{"formula": "complex of two neighboring C_S defects, one in each S plane, in free-standing single-layer 2H-WS2", "xc": "r2SCAN+rVV10", "remark": "not checked against measurements", "pairing energy (neutral defects, isolated defects minus complex) [eV]": 0.51}
{"formula": "C on N's site beside a vacancy of N in free-standing monolayer h-BN", "xc": "rev-vdW-DF2", "remark": "not checked against measurements", "pairing energy (neutral defects, isolated defects minus complex) [eV]": 2.28}
{"formula": "Ga substituting for Sn next to a S vacancy in free-standing monolayer 1T-SnS2", "xc": "HSE", "remark": "not checked against measurements", "pairing energy (neutral defects, isolated defects minus complex) [eV]": 1.78}
{"formula": "Nb on W's site beside O on Se's site in free-standing monolayer 2H-WSe2", "xc": "HSE", "remark": "not checked against measurements", "pairing energy (neutral defects, isolated defects minus complex) [eV]": 0.25}
{"formula": "Y_Mo+V_Se defect complex in free-standing 2H-MoSe2 single layer", "xc": "HSE", "remark": "not checked against measurements", "pairing energy (neutral defects, isolated defects minus complex) [eV]": 0.86}
{"formula": "a vacancy of Pt beside an adatom of H in free-standing monolayer 1T-PtSe2", "xc": "rev-vdW-DF2", "remark": "depends on the cell's size; the same atoms are lower as another defect; not checked against measurements", "pairing energy (neutral defects, isolated defects minus complex) [eV]": 1.20}